Computed values

## TiPd2In in Fm-3m, (110) surface, 9.0 Å film
DFT-r2SCAN results
near-Fermi-level density of states (DOS, window half-width ≈ 0.2 eV): 0.865 states/eV per atom

## (110)-oriented MnRu5Ga4 surface in P4/mmm, No. 123, 8.4-Å-thick slab
DFT-PBEsol results
near-Fermi-level density of states (DOS, window half-width ≈ 0.2 eV): 1.013 states/eV per atom
spin polarization P close to the Fermi level: 10.27 %
largest on-site spin moment: 2.935 μ_B

## (110)-oriented CrTiZrN3 surface in I4mm, No. 107, 6.5-Å-thick slab
r2SCAN+rVV10 results
near-Fermi-level density of states (DOS, window half-width ≈ 0.2 eV): 0.261 states/eV per atom
spin polarization P close to the Fermi level: 25.96 %
largest on-site spin moment: 2.992 μ_B

## Zr2NiP2 in P63/mmc, (11-20) surface, 5.6 Å film
N12 results
near-Fermi-level density of states (DOS, window half-width ≈ 0.2 eV): 0.550 states/eV per atom

## (110)-oriented Pd2Au2Al surface in I4/mmm, No. 139, 8.2-Å-thick slab
DFT-r2SCAN results
near-Fermi-level density of states (DOS, window half-width ≈ 0.2 eV): 0.251 states/eV per atom

## (0001)-oriented RhPd3As8 surface in R-3, No. 148, 3.5-Å-thick slab
DFT-HSE06 results
near-Fermi-level density of states (DOS, window half-width ≈ 0.2 eV): 0.330 states/eV per atom

## (100)-oriented Ag8As surface in I4/mmm, No. 139, 8.7-Å-thick slab
DFT-PBEsol results
near-Fermi-level density of states (DOS, window half-width ≈ 0.2 eV): 0.341 states/eV per atom

## (110)-oriented TiV2Ir surface in Ama2, No. 40, 9.8-Å-thick slab
vdW-DF-C09 results
near-Fermi-level density of states (DOS, window half-width ≈ 0.2 eV): 1.183 states/eV per atom

## V3W3Mo2 in Immm, (010) surface, 10.9 Å film
DFT-PBEsol results
near-Fermi-level density of states (DOS, window half-width ≈ 0.2 eV): 0.737 states/eV per atom

## ScNiC2, (100) thin film, thickness ~8 Å, Co replacing the outermost Ni atoms
DFT-PBEsol results
near-Fermi-level density of states (DOS, window half-width ≈ 0.2 eV): 0.494 states/eV per atom

## (0001)-oriented VCo3 surface in R-3m, No. 166, 19.9-Å-thick slab
r2SCAN+rVV10 results
remark: doubtful
near-Fermi-level density of states (DOS, window half-width ≈ 0.2 eV): 0.679 states/eV per atom
spin polarization P close to the Fermi level: -73.00 %
largest on-site spin moment: 1.757 μ_B

## TaAs2, (101) film, about 10 Å thick
DFT-r2SCAN results
near-Fermi-level density of states (DOS, window half-width ≈ 0.2 eV): 0.418 states/eV per atom

## Co2PtNi2, (10-11) film, about 9 Å thick (on the ordered crystal's own axes), with Mn for the outermost Co
DFT-r2SCAN results
near-Fermi-level density of states (DOS, window half-width ≈ 0.2 eV): 0.862 states/eV per atom
spin polarization P close to the Fermi level: -61.13 %
largest on-site spin moment: 4.022 μ_B

## Ba2Ca3Ag2 in C2/m
rev-vdW-DF2 results
near-Fermi-level density of states (DOS, window half-width ≈ 0.2 eV): 0.854 states/eV per atom

## Sr2CaAu in Pnma, (010) surface, 15.5 Å film
DFT-r2SCAN results
near-Fermi-level density of states (DOS, window half-width ≈ 0.2 eV): 0.900 states/eV per atom

## (100)-oriented BaCo2Ga5 surface in Immm, No. 71, 4.0-Å-thick slab
DFT-PBEsol results
near-Fermi-level density of states (DOS, window half-width ≈ 0.2 eV): 0.609 states/eV per atom